DFT results

Task: estimate the GGA-PBEsol result for Ru (Im-3m).
Answer: density of states within about 0.2 eV of the Fermi level 1.893 states/eV per atom and mean Fermi velocity 3.792 10⁵ m/s

Task: estimate the vdW-DF-C09 result for Mo<sub>3</sub>TaTi<sub>2</sub> (#65) (+1% biaxial strain in the (001) plane).
Answer: density of states within about 0.2 eV of the Fermi level 1.036 states/eV per atom

Q: What does r²SCAN give for Fe4Pt3Pd (Cmmm)?
A: The density of states within about 0.2 eV of the Fermi level is 0.631 states/eV per atom, the spin polarisation near the Fermi level is -54.44 % and the largest spin moment on one atom is 3.248 μB.

Q: What does AM05 give for TiMo3CN3 (P3m1)?
A: The density of states within about 0.2 eV of the Fermi level is 0.315 states/eV per atom.

Task: estimate the LDA result for MoN<sub>2</sub>Zr (#187).
Answer: density of states within about 0.2 eV of the Fermi level 0.412 states/eV per atom and mean Fermi velocity 4.465 10⁵ m/s

Q: What does LAK give for GeSn<sub>5</sub> (#156) (-4.5% uniaxial strain along [0001], other dimensions held)?
A: The density of states within about 0.2 eV of the Fermi level is 0.055 states/eV per atom.

Q: What does r²SCAN give for AsCd<sub>2</sub>I (#166)?
A: The density of states within about 0.2 eV of the Fermi level is 0.206 states/eV per atom and the mean Fermi velocity is 5.468 10⁵ m/s.

Q: What does GGA-PBE give for CoAl (cobalt monoaluminide) (#25) (-2.25% uniaxial strain along [001])?
A: The density of states within about 0.2 eV of the Fermi level is 0.906 states/eV per atom, the spin polarisation near the Fermi level is -39.51 % and the largest spin moment on one atom is 1.094 μB.

Task: estimate the GGA-PBEsol result for Au<sub>2</sub>Mn<sub>3</sub>PtSb<sub>3</sub> (#156).
Answer: density of states within about 0.2 eV of the Fermi level 0.313 states/eV per atom, spin polarisation near the Fermi level 1.46 % and largest spin moment on one atom 4.095 μB

Q: What does GGA-PBE give for NbS<sub>4</sub>W (#187) (+1% biaxial strain in the (0001) plane, other dimensions held)?
A: The density of states within about 0.2 eV of the Fermi level is 0.426 states/eV per atom.

Q: What does RPBE give for Ni2GeSi (P21/m)?
A: The density of states within about 0.2 eV of the Fermi level is 0.333 states/eV per atom.

Q: What does LDA (VWN) give for Sn2PtTe6 (P-3m1) (remark: doubtful)?
A: The density of states within about 0.2 eV of the Fermi level is 0.528 states/eV per atom.

Q: What does GGA-PBE give for CHf<sub>2</sub>Mo<sub>2</sub>N (#65) (+3% biaxial strain in the (010) plane)?
A: The density of states within about 0.2 eV of the Fermi level is 0.658 states/eV per atom.

Task: estimate the GGA-PBEsol result for Cu<sub>3</sub>NbTi<sub>2</sub> (#156) (at 15 GPa).
Answer: density of states within about 0.2 eV of the Fermi level 0.950 states/eV per atom

Q: What does GGA-PBEsol give for a two-dimensional (2D) nanosheet of TaS<sub>2</sub> (tantalum(IV) sulfide)?
A: The density of states within about 0.2 eV of the Fermi level is 0.489 states/eV per atom and the mean in-plane Young's modulus of the sheet is 102.0 N/m.

Q: What does GGA-PBE give for AlLa<sub>2</sub>O<sub>6</sub>Ru (#123) (at 3 GPa)?
A: The density of states within about 0.2 eV of the Fermi level is 0.326 states/eV per atom and the spin polarisation near the Fermi level is -12.47 %.